Simulation summary

With DFT-r2SCAN, we obtain for HfGe2O6 (P-31m) a magnetization M of 0.00 μ_B/atom.
With DFT-r2SCAN, we obtain for AlP (R3m) a magnetization M of 0.00 μ_B/atom.
Calculations on CaLa2Au3Sn3 (R3m) with DFT-r2SCAN yield a magnetization M of 0.00 μ_B/atom.
With r2SCAN+U, we obtain for Fe3TiO6 (P-1) a magnetization M of 0.00 μ_B/atom.
With DFT-r2SCAN, we obtain for AuCdSi3As5 (P1) a magnetization M of 0.00 μ_B/atom.
Calculations on K2CoMn2S4 (C222) with DFT-r2SCAN yield a magnetization M of 0.00 μ_B/atom.
Calculations on RbSb4F13 (I4/m) with r2SCAN+D3 yield a magnetization M of 0.00 μ_B/atom.
Calculations on K5Na3S4 (P-42m) with HSEsol yield a magnetization M of 0.00 μ_B/atom.
With DFT-r2SCAN, we obtain for TiH (P63/mmc) (remark: the magnetic order is undecided) a magnetization M of 0.26 μ_B/atom.
With r2SCAN+U, we obtain for NiFe2TcO6 (R3) a magnetization M of 0.50 μ_B/atom.
Calculations on CaBeC (Pnma) with DFT-r2SCAN yield a magnetization M of 0.00 μ_B/atom.
With DFT-r2SCAN, we obtain for BaGaSn (P3m1) a magnetization M of 0.00 μ_B/atom.